At the DFT-r2SCAN level, RuAl₂ [Pnma] shows a mean atomic volume of 14 Å3/atom.
According to r2SCAN+D3(BJ)-ATM, Na₂Li₄UO₆ [P3̄m1] has a softest optical mode frequency at q = 0 (negative if unstable) of -182.6 1/cm, a direction-averaged optical dielectric constant of 2.939, an isotropically averaged refractive index n(λ → ∞) of 1.714 and a Δn (n_e − n_o) of -0.055.
According to PET-OMAD-S (machine-learned potential), MgLa₃O [Pm3̄m] (under 2 GPa pressure) has a mean atomic volume of 26 Å3/atom.
At the PET-OMat-S (machine-learned potential) level, MoSi7C8 [P3m1] shows an elastic constant C44 of 94.24 GPa, a polycrystalline Poisson's ratio ν (Hill average) of 0.240, a v_L (polycrystal) of 10.13 km s⁻¹, a shear sound speed (polycrystalline) of 5.927 km s⁻¹ and an elastic Debye temperature θ_D of 886.3 K.
At the DFT-r2SCAN level, Co₄NiAl₅ [P4/mmm] shows a heat of formation of -0.6 eV/atom.
According to v2-sregTM, MnMo7 [P4/mmm] (remark: doubtful: the run may have ended in a false, metastable or unconverged electronic or spin state) has a net magnetic moment μ of 0.2 μB/atom.
At the DFT-r2SCAN level, TlVF₈ [Amm2] (+2% uniaxial deformation along [001], cell otherwise fixed) (remark: doubtful) shows a directional harmonic mean hole mass ⟨1/m_h*⟩⁻¹ of 0.908 m_0.
At the DFT-PBEsol level, BaIn₄P₂ [C2/m] shows a heat of formation of -0.3 eV/atom.